Simulation summary

cubic PuAl3, biaxially strained by +3% in the (001) plane by DFT (PBEsol) (remark: doubtful) → strain-induced change in total energy 17.63 meV/atom
CH3N3O2Se in P-1, No. 2, biaxially strained by -0.8% in the (010) plane by rVV10 → strain-induced change in total energy 0.133 meV/atom, mean in-plane stress (negative in compression) -0.229 GPa
Hf2FePtSb2 in I-42d, No. 122, (001) biaxial strain, ε_∥ = +2.4%, ε_⊥ = 0 by r2SCAN+rVV10 → strain-induced change in total energy 24.43 meV/atom, mean in-plane stress (negative in compression) 7.817 GPa
PuF3 in P63/mmc, No. 194, uniaxial [11-20] strain of +0.8% by PET-OMat-S (machine-learned potential) → strain-induced change in total energy 0.056 meV/atom, uniaxial tensile stress (negative in compression) 0.295 GPa
Ag4WO5 in I4/m, -2% biaxial strain in the (001) plane by DFT (PBEsol) → strain-induced change in total energy 6.416 meV/atom, mean in-plane stress (negative in compression) -3.568 GPa
BiSnPS6 in R3, +3% biaxial strain in the (0001) plane, other dimensions held by r2SCAN+D3(BJ) → strain-induced change in total energy 17.25 meV/atom, mean in-plane stress (negative in compression) 4.032 GPa
Y2ScAlO6 in R-3, No. 148, uniaxial [0001] strain of -0.8% by SevenNet-l3i5 (machine-learned potential) → strain-induced change in total energy 0.500 meV/atom, uniaxial tensile stress (negative in compression) -1.723 GPa
La5Nb2O12 in C2/m, No. 12, uniaxial [100] strain of +2.25% by MACE-MPA-0 (machine-learned potential) → strain-induced change in total energy 3.546 meV/atom, uniaxial tensile stress (negative in compression) 3.243 GPa